Simulation summary

With transition-state theory on rev-vdW-DF2//r²SCAN+rVV10, we obtain for the reaction Hf(NMe2)4 → C8H23HfN4* + H* (by C-H scission, on the surface's metal atoms; Hf(NMe2)4 = tetrakis(dimethylamido)hafnium) at a full inhibitor layer of aniline (bound by aniline → C6H6N* + ½ H2; 3.9 per nm²), less one molecule per cell, on (2×1) oxygen-covered Mo(110) surface (½ ML in threefold sites) (1.82 nm² cell, gas at 10 Pa) (remark: not checked against measurements; assumes that the H is carried off; with estimated vibrations) a log10(r_net / s⁻¹) per site at 150 °C, competing reactions neglected of -6.8, a log10(r_net / s⁻¹) per site at 250 °C, competing reactions neglected of -6.9 and a log10(r_net / s⁻¹) per site at 350 °C, competing reactions neglected of -7.0.
With r²SCAN+rVV10, we obtain for the reaction Mo(C6H6)2 → C12H11Mo* + H* (by C-H scission) at a full inhibitor layer of butanethiol (bound by BuSH → C4H9S* + ½ H2; 6.1 per nm²), less one molecule per cell, on W (110), bare (1.48 nm² cell) (remark: not checked against measurements; a structure isn't fully relaxed; the inhibitors move aside, over an unknown barrier; the reference layer relaxed to a lower form) an adsorbed-product state energy with respect to the isolated reactants of 0.57 eV.
Calculations on Mo(CO)6 adsorbed on a full inhibitor layer of ethanethiol (bound by EtSH → C2H5S* + ½ H2; 5.0 per nm²) on clean TiN (100) facet (1.78 nm² cell) with transition-state theory on optB88-vdW//r²SCAN+rVV10 (remark: not checked against measurements; its electronic state is in doubt; with estimated vibrations) yield a log10 of the molecular desorption rate constant in s⁻¹ at 150 °C of 11.6 and a log10 of the molecular desorption rate constant in s⁻¹ at 250 °C of 12.5.
With transition-state theory on rev-vdW-DF2//r²SCAN+rVV10, we obtain for the reaction Co(CO)3(NO) → Co(CO)3* + NO* on Co (0001), bare (0.84 nm² cell, gas at 10 Pa) (remark: this method missed its lab check on sticking probabilities; with estimated vibrations) a log10[k(250 °C)/s⁻¹] for the adsorbed precursor state reacting of 9.4.
Calculations on the reaction O-H* + GaMe3 → O-GaMe2* + CH4 (GaMe3 = trimethylgallium) at a full inhibitor layer of (dimethylamino)trimethylsilane (bound by SiMe3(NMe2) + H* → SiC3H9* + C2H7N; 2.8 per nm²) on amorphous SiO₂ with 4.1×10¹⁴ OH/cm² (1.45 nm² cell) with r²SCAN+rVV10 (remark: not checked against measurements; one patch of a glass that a learned potential made; the slab has a lower form) yield a ΔETS (vs. separated reactants) of 0.96 eV, an activation energy from the adsorbed state of 1.48 eV, an ETS(inhibited) − ETS(uninhibited), each at its best site of 1.38 eV, an adsorbed-product state energy with respect to the isolated reactants of -0.69 eV and an E(separated products) − E(separated reactants) of -1.02 eV.
With transition-state theory on optB88-vdW//r²SCAN+rVV10, we obtain for the reaction [C6H5N]H* + Y(MeCp)3 → [C6H5N]Y(MeCp)2* + MeCpH (Y(MeCp)3 = tris(methylcyclopentadienyl)yttrium) at a full inhibitor layer of aniline (bound by aniline + OH* → C6H6N* + H2O; 4.2 per nm²) on amorphous HfO2 with 6.7 OH per nm² (1.19 nm² cell, gas at 10 Pa) (remark: not checked against measurements; from a constrained structure, not a true saddle; one patch of a glass that a learned potential made; the final products' energy is unknown; with estimated vibrations) a log10(r_net / s⁻¹) per site at 150 °C, competing reactions neglected of -33.8, a log10(r_net / s⁻¹) per site at 250 °C, competing reactions neglected of -28.0 and a log10(r_net / s⁻¹) per site at 350 °C, competing reactions neglected of -24.0.
Calculations on the reaction C4H7O* → C3H7* + CO* at a full inhibitor layer of butanal (bound by butanal → C4H7O* + ½ H2; 5.4 per nm²) on bare Pt(111) (1.67 nm² cell) with RPBE//r²SCAN+rVV10 (remark: r2SCAN+rVV10 missed its lab check on layers' densities and losses; other bonds change too; the products may lie far above their lowest places; the reference surface relaxed to a lower form) yield a ΔE_rxn to the adsorbed products of 0.65 eV.
With r²SCAN+rVV10, we obtain for the reaction Ru(tmm)(CO)3 → Ru(tmm)(CO)2* + CO* (Ru(tmm)(CO)3 = tricarbonyl(trimethylenemethane)ruthenium) at a full inhibitor layer of 1,3-diisopropylimidazol-2-ylidene (bound by IiPr → C9H15N2* + ½ H2; 1.9 per nm²) on Ru (0001), bare (1.57 nm² cell) (remark: not checked against measurements; a spectator ligand has slipped on or left its metal; the inhibitors move aside, over an unknown barrier) an adsorbed-product state energy with respect to the isolated reactants of -0.17 eV.
Calculations on the reaction Ru(tmm)(CO)3 → Ru(tmm)(CO)2* + CO (Ru(tmm)(CO)3 = tricarbonyl(trimethylenemethane)ruthenium) at a full inhibitor layer of 3-hexyne (bound by hexyne + H* → C6H11*; 2.7 per nm²) on model native oxide of Mo: a-MoO₃, 4.1 OH nm⁻² (1.46 nm² cell, gas at 10 Pa) with transition-state theory on rev-vdW-DF2//r²SCAN+rVV10 (remark: not checked against measurements; an unconfirmed saddle; one patch of a glass that a learned potential made; with estimated vibrations) yield a log kb (base 10, backward reaction, s⁻¹) at 250 °C of 9.8.
Calculations on H2 adsorbed on amorphous Ta2O5 with 4.7 OH per nm², carrying the product of Ru(PhEt)(Et-chd) → RuC8H12* + C8H10* (and then C8H10 leaves to the gas) (1.27 nm² cell, gas at 10 Pa) with transition-state theory on r²SCAN+rVV10 (remark: not checked against measurements; includes a rearrangement of the surface; one patch of a glass that a learned potential made; the precursor's own reaction is doubtful; the slab has a lower form) yield a base-10 logarithm of the equilibrium fractional coverage of the intact adsorbate at 250 °C, without reactions of -9.5.
Calculations on the reaction HfCp(NMe2)3 → C11H22HfN3* + H* (by C-H scission; HfCp(NMe2)3 = (cyclopentadienyl)tris(dimethylamido)hafnium) on Ir (111), bare (1.02 nm² cell) with r²SCAN+rVV10 (remark: this method missed its lab check on barriers; crowded by its periodic images) yield a ΔETS (vs. separated reactants) of -2.88 eV.
Calculations on bis(N,N'-diisopropylacetamidinato)cobalt adsorbed on Cu (111), bare (1.48 nm² cell) with transition-state theory on optB88-vdW//r²SCAN+rVV10 (remark: not checked against measurements; a lower, reacted state exists; the adsorbed molecule has a nearly broken bond) yield a molecular desorption activation energy from the local Arrhenius slope at 250 °C of 1.88 eV, a log10 of the molecular desorption rate constant in s⁻¹ at 150 °C of 0.7, a log10 of the molecular desorption rate constant in s⁻¹ at 250 °C of 5.0, a log10 of the molecular desorption rate constant in s⁻¹ at 350 °C of 7.9 and a log10 of the molecular desorption rate constant in s⁻¹ at 450 °C of 10.0.